First-principles data

With r2SCAN, we obtain for In4AlN5 (space group I-4m2) a harmonic mean of the directional hole effective masses of 0.152 m0.
With GFN1-xTB (tight binding), we obtain for Pd substituting for Ti in anatase TiO2 (space group I41/amd) (5.56% Pd) a calculated largest energy gap near the Fermi level of 1.635 eV and a calculated energy gap between occupied and unoccupied states of 1.635 eV. In experiments on undoped TiO2 (anatase, I41/amd), the band gap is 3.2 eV (bulk).
Calculations on a neutral vacancy on the vanadium sublattice (v_V) (site 1 of 2) in V2NbTa2C5 (space group #160) (40-atom supercell) with r2SCAN+SOC yield a DOS within ~0.4 eV of EF of 0.359 states/eV per atom.
With HSE06+D3(BJ), we obtain for ZrNb2MoS8 (space group #25) a net magnetization of 0.1 μB/atom.
With HSEsol, we obtain for the (010) facet of Ca2AlGeAs (space group #11) (16.9 Å slab) an ionization potential of 3.9 eV.
With PET-OMat-S (machine-learned potential), we obtain for Mg incorporated on the Ta sublattice (Mg_Ta) in 2Ha-tantalum diselenide (substitution level 1/8) (remark: doubtful: it includes the strain energy of another functional's geometry) a substitutional energy of 1.3 eV.
With r2SCAN, we obtain for O incorporated on the P sublattice (O_P) (next to 3 Ca and 4 Zn) in Ca2Zn2P3 (space group #2) (substitution level 1/12) a lattice constant a of 4.021 Å, a unit-cell parameter b of 7.802 Å, a length of lattice vector c of 9.396 Å, a mean dopant–neighbour distance over the 7 closest atoms of 2.691 Å and an atomic volume change ΔΩ/Ω0 of -0.668 %.
Calculations on the (100) facet of Ni8Sb (space group #139) (11.3 Å slab) with HSE06 yield a calculated VBM–CBM gap of 0.0 eV.
Calculations on KAgRuF6 (space group #149) with r2SCANh (remark: doubtful: the cell's symmetry or starting geometry may have kept it from a lower structure) yield a calculated largest energy gap near the Fermi level of 1.797 eV, a calculated energy gap between occupied and unoccupied states of 1.797 eV and a largest local magnetic moment (spin contribution) of 1.686 Bohr magnetons.
Calculations on Sc incorporated on the Hf sublattice (Sc_Hf) (10-fold site) in Hf3Te2 (space group #139) (substitution level 1/15) with rVV10 yield a substitutional energy of 0.1 eV.
With N12, we obtain for the (11-20) facet of Cd4HgS4Se (space group #160) (4.2 Å slab) an ionization potential of 5.7 eV.
With r2SCAN, we obtain for a neutral vacancy on the Bi sublattice (V_Bi) (site 1 of 2) in Bi2InFeO6 (space group #146) (30-atom supercell) (remark: doubtful: two programs disagree under PBEsol) a calculated energy gap between occupied and unoccupied states of 0.000 eV.
Calculations on Zr3Si2Ge (space group C2/c) with r2SCAN yield a heat of formation of -0.9 eV per atom.
Calculations on a slab model of the (001) surface of Ta2Rh2In (film thickness ~8 Å, plane indexed on the ordered lattice, V replacing the outermost Ta atoms) with PBEsol+SOC yield a net magnetization of 0.9 μB/atom.
Calculations on the (010) facet of Y2Cr2C3 (space group #12) (8.4 Å slab) with r2SCAN yield a DOS within ~0.2 eV of EF of 0.556 states/eV per atom.
With HSE06, we obtain for LaPbSbO6 (space group #149) a calculated Eg^dir of 3.933 eV.